DFT results

Task: estimate the transition-state theory on r2SCAN+rVV10 result for the etch step (*Ge)(*GeH)2GeH + MeOH(g) → (*Ge)(*GeH)2Ge(OCH3) + H2(g) (MeOH replacing H) on Ge(110) with a monolayer of H (one on each outermost Ge atom) (1.36 nm² supercell) (remark: this method missed its lab check on barriers).
Answer: log10 of the rate of crossing the barrier in s⁻¹ (from the gas at 1 Torr, per free site, 25 °C) -21.4, log10 of the rate of crossing the barrier in s⁻¹ (from the gas at 1 Torr, per free site, 250 °C) -11.2, log10 of the rate of crossing the barrier in s⁻¹ (from the gas at 1 Torr, per free site, 600 °C) -5.6, log10 of the rate constant of crossing the barrier in s⁻¹ (from the adsorbed state, 25 °C) -15.0 and log10 of the rate constant of crossing the barrier in s⁻¹ (from the adsorbed state, 250 °C) -3.6

Task: estimate the transition-state theory on HSE06-D3(BJ)//r2SCAN+rVV10 result for the reaction Si-H* + AlCl3 → Si-AlCl2* + HCl (ligand exchange on a hydrogen-ended surface) on H-passivated Si(111) with a single H on every outermost Si atom (1.15 nm² surface cell) (remark: not checked against measurements).
Answer: log10 of the rate of crossing the barrier in s⁻¹ (from the gas at 1 Torr, per free site, 100 °C) -7.5, log10 of the rate of crossing the barrier in s⁻¹ (from the gas at 1 Torr, per free site, 200 °C) -5.5, log10 of the rate of crossing the barrier in s⁻¹ (from the gas at 1 Torr, per free site, 300 °C) -4.2, log10 of the rate of crossing the barrier in s⁻¹ (from the gas at 1 Torr, per free site, 400 °C) -3.2, log10 of the rate constant of crossing the barrier in s⁻¹ (from the adsorbed state, 100 °C) -6.7 and log10 of the rate constant of crossing the barrier in s⁻¹ (from the adsorbed state, 200 °C) -2.6

Task: estimate the transition-state theory on ωB97M-V//r2SCAN+rVV10 result for the reaction O-HfCl3* + H2O2 → O-HfCl2(OOH)* + HCl (co-reactant's ligand exchange; following O-H* + HfCl4 → O-HfCl3* + HCl; the grafted Hf is bonded to one O and one OH of the surface) on α-cristobalite SiO2(101) with 4.9 single silanols per nm² (1.63 nm² cell) (remark: r2SCAN+rVV10 missed its lab check on barriers; the products lie above the transition state).
Answer: log10 of the rate of crossing the barrier in s⁻¹ (from the gas at 1 Torr, per free site, 200 °C) -0.9, log10 of the rate of crossing the barrier in s⁻¹ (from the gas at 1 Torr, per free site, 300 °C) -0.8, log10 of the rate of crossing the barrier in s⁻¹ (from the gas at 1 Torr, per free site, 400 °C) -0.6, log10 of the rate constant of crossing the barrier in s⁻¹ (from the adsorbed state, 100 °C) -1.7, log10 of the rate constant of crossing the barrier in s⁻¹ (from the adsorbed state, 200 °C) 1.1 and log10 of the rate constant of crossing the barrier in s⁻¹ (from the adsorbed state, 300 °C) 2.9

Task: estimate the transition-state theory on ωB97M-V//r2SCAN+rVV10 result for the reaction C2H2(g) → C2H2* (addition to dangling bonds; one C atom bonds to the bare site) at a bare Si atom on otherwise H-passivated 4H-SiC(0001) (next to an H-covered Si atom, in-plane cell area 0.98 nm²) (remark: r2SCAN+rVV10 missed its lab check on barriers).
Answer: log10 of the rate of crossing the barrier in s⁻¹ (from the gas at 1 Torr, per free site, 1100 °C) 4.3, log10 of the rate of crossing the barrier in s⁻¹ (from the gas at 1 Torr, per free site, 1350 °C) 4.3 and log10 of the rate of crossing the barrier in s⁻¹ (from the gas at 1 Torr, per free site, 1600 °C) 4.4

Q: What does transition-state theory on HSE06-D3(BJ)//r2SCAN+rVV10 give for the reaction GeH4(g) → GeH3* + H* (dissociative adsorption) at the two atoms of one dimer (bare Si and bare Si) on bare Si(001)-2×1 surface with one Ge atom buried just below the reaction site (surface cell area 2.36 nm²) (remark: r2SCAN+rVV10 missed its lab check on barriers)?
A: The log10 of the rate of crossing the barrier in s⁻¹ (from the gas at 1 Torr, per free site, 400 °C) is 4.0, the log10 of the rate of crossing the barrier in s⁻¹ (from the gas at 1 Torr, per free site, 600 °C) is 3.8, the log10 of the rate of crossing the barrier in s⁻¹ (from the gas at 1 Torr, per free site, 800 °C) is 3.7, the log10 of the rate of crossing the barrier in s⁻¹ (from the gas at 1 Torr, per free site, 1000 °C) is 3.7, the log10 of the rate constant of crossing the barrier in s⁻¹ (from the adsorbed state, 400 °C) is 9.8 and the log10 of the rate constant of crossing the barrier in s⁻¹ (from the adsorbed state, 600 °C) is 10.3.

Task: estimate the transition-state theory on HSE06-D3(BJ)//r2SCAN+rVV10 result for the reaction Al(CH3)3(g) + H* → Al(CH3)2* + CH4(g) (exchange with a surface group; the molecule's C atom bonds to the surface group's H atom, and the rest of the molecule stays on the surface) at a surface Ga atom on H-precovered GaN(0001) (fractional H surface coverage 0.75, slab supercell with 1.05 nm² surface area per side) (remark: not checked against measurements; other bonds change too).
Answer: log10 of the rate of crossing the barrier in s⁻¹ (from the gas at 1 Torr, per free site, 700 °C) -2.4, log10 of the rate of crossing the barrier in s⁻¹ (from the gas at 1 Torr, per free site, 900 °C) -2.0 and log10 of the rate of crossing the barrier in s⁻¹ (from the gas at 1 Torr, per free site, 1100 °C) -1.7

Q: What does transition-state theory on RPBE//r2SCAN+rVV10 give for the ligand transfer F* + BCl3 → Cl* + BFCl2, which hands Cl to a top Al atom (originally bonded to 4 F and 2 O) on amorphous AlOF (1.39 nm² cell) (remark: r2SCAN+rVV10 missed its lab check on barriers; a lower path may exist; much of the barrier may be the way back from a partly reacted state; one site of one small amorphous model; the barrier may be largely the molecule's release from another site; the starting site has a lower form; this method's largest rise lies between other states)?
A: The log10 of the rate of crossing the barrier in s⁻¹ (from the gas at 1 Torr, per free site, 150 °C) is -8.6, the log10 of the rate of crossing the barrier in s⁻¹ (from the gas at 1 Torr, per free site, 250 °C) is -6.6 and the log10 of the rate of crossing the barrier in s⁻¹ (from the gas at 1 Torr, per free site, 350 °C) is -5.3.

Q: What does transition-state theory on r2SCAN+rVV10 give for the etch step (*N)2SiF2 + H2O(g) → (*N)SiF2(OH) + *NH (H2O breaking the Si-N back bond; once the site has reacted with 1 HF) on a-Si₃N₄ surface at coverages of 4.3 nm⁻² for NH₂ and 4.3 nm⁻² for NH (Si center, neighbors before reaction F (1.59 Å), F (1.60 Å), N (1.72 Å) and N (1.73 Å), scission of the 1.72 Å bond, 1.16 nm² cell) (remark: this method missed its lab check on barriers; its edge-sharing tetrahedra may be unusually reactive; one patch of a glass that a learned potential made; one site of one small amorphous model; the surface is metastable, as it has a lower form)?
A: The log10 of the rate of crossing the barrier in s⁻¹ (from the gas at 1 Torr, per free site, 250 °C) is -7.5, the log10 of the rate of crossing the barrier in s⁻¹ (from the gas at 1 Torr, per free site, 600 °C) is -3.6, the log10 of the rate constant of crossing the barrier in s⁻¹ (from the adsorbed state, 25 °C) is -14.7, the log10 of the rate constant of crossing the barrier in s⁻¹ (from the adsorbed state, 250 °C) is -3.2 and the log10 of the rate constant of crossing the barrier in s⁻¹ (from the adsorbed state, 600 °C) is 2.9.

Q: What does transition-state theory on rev-vdW-DF2//r2SCAN+rVV10 give for the reaction SiH4(g) → SiH3* + H* (dissociative adsorption; SiH3 goes to the Al adatom and H to the Al rest atom) at an adatom and the nearest rest atom (bare Al and bare Al) on clean AlN(0001) slab with Al adatoms in 2×2 periodicity (1.00 nm² surface cell) (remark: r2SCAN+rVV10 missed its lab check on barriers; other bonds change too)?
A: The log10 of the rate of crossing the barrier in s⁻¹ (from the gas at 1 Torr, per free site, 1100 °C) is 4.1, the log10 of the rate of crossing the barrier in s⁻¹ (from the gas at 1 Torr, per free site, 1350 °C) is 4.1 and the log10 of the rate of crossing the barrier in s⁻¹ (from the gas at 1 Torr, per free site, 1600 °C) is 4.0.